tetragonal Hf1 Nb1 O4 (P-4m2, no. 115) / DFT-PBE / cell volume per atom 11.0 A^3/atom
trigonal Al2 As1 P1 (P3m1, no. 156) / PET-OMAD-S (machine-learned potential) / cell volume per atom 21.6 A^3/atom